At the DD-r²SCANH with spin-orbit coupling level, barium thiosilicate (space group P21/m) shows a computed VBM–CBM gap of 4.90 eV.
According to DFT (r2SCAN), Al3Pd (110) (space group Cmcm) has a surface energy of 0.94 J m⁻².
According to DFT (r2SCAN), Al10Ni9Na (space group P3m1) (spin polarisation off) has a volume of 13.3 Å3/atom.
At the DFT (r2SCAN) level, CuMg2InS4 (space group I-42m) shows a magnetization M of 0.00 Bohr magnetons per atom.